Calculated properties

HSE06 hybrid DFT run on MgZrRhAl (F-43m) finished: calculated minimum direct band gap = 1.660 eV, orientationally averaged effective hole mass (harmonic average) = 0.731 m0
HSE06 hybrid DFT run on MgCd2STe2 (C2) (remark: doubtful) finished: CBM effective mass = 0.13 m0
r2SCAN meta-GGA run on Pb3Cd2S2Se3 (R3m) finished: orientationally averaged effective hole mass (harmonic average) = 0.521 m0
r2SCAN meta-GGA run on Cu4ZnAl (C2/m) (remark: doubtful: it relaxed to a cell whose proportions differ from the given one's by over 8%) finished: calculated electronic band gap = 0.00 eV
r2SCAN meta-GGA run on Mg3HgZn4S8 (P3m1) finished: average volume per atom = 21.5 Å³/atom
r2SCAN+D3(BJ) run on LuSbI6 (C2), +1% biaxial strain in the (001) plane (remark: without LO-TO splitting) finished: highest optical phonon frequency at Γ = 159 cm⁻¹
SevenNet-0 (machine-learned potential) run on Zr2TaNb5O12 (P1) finished: bulk modulus B0 = 119 GPa
r2SCAN+rVV10 run on Mg3Y6Cu2Ni (Cmmm) finished: heat of formation = -0.19 eV per atom